Simulation summary

compound & case & theory & remark & energy of the proposed path's top relative to the gas-phase reactant [eV] \\
\hline
reaction Zn(Me-amd)(C2H5)* → Zn(C2H5)* + Me-amd* on Cu(111) & Me-amd: N,N'-dimethylacetamidinate & RPBE//rev-vdW-DF2 & no saddle, as the path falls straight to the products; a reactant or product has no intact minimum & -0.04 \\